Stillinger-Weber (force field) predicts that Zn3SeTe2 (Pmm2) has a K0 of 68 GPa.
GFN1-xTB (tight binding) gives Al3Ga2NPAs3 (Cm) a K0 of 66 GPa.
HSE06 predicts that NiPdIn4 (P4/mmm) has a K0 of 89 GPa.
PBEsol gives RbLi2AsBr6 (R-3) a K0 of 13 GPa.
PET-MAD-S 1.6 (machine-learned potential) gives AgTaWMo (Pmmm) a K0 of 217 GPa.
PBEsol gives AlB2-type ScZn2 a K0 of 87 GPa.
PBEsol predicts that Ir3Mg (Cmmm) has a K0 of 272 GPa.
PBEsol predicts that SrMgInAl2 (Imm2) has a K0 of 48 GPa.
HSE06 gives MgYNO (Pmc21) a K0 of 124 GPa.
PET-OMat-S (machine-learned potential) predicts that Hg6S5Se (P31m) has a K0 of 47 GPa.
MACE-MPA-0 (machine-learned potential) gives InGaSe3 (P63/mmc) a K0 of 54 GPa.
PBEsol gives YCuS2 (P2/m) a K0 of 74 GPa.